Computed values

Compound & Space group & Theory & Result \\
\hline
Cl6 Li1 Rb1 Se1 & P312, #149 & r²SCAN+rVV10 & quadrupole coupling size (Li) 0.012 MHz; highest NQR line (Li) 0.006 MHz; field gradient Vzz (Se) -0.102 ×10²¹ V/m²; field gradient's asymmetry (Se) 0.00; field gradient Vzz (Cl) 21.7 ×10²¹ V/m²; field gradient's asymmetry (Cl) 0.13 \\
BaCa2Zn & I4/mmm & r²SCAN & quadrupole coupling size (Zn) 1.57 MHz; highest NQR line (Zn) 0.472 MHz \\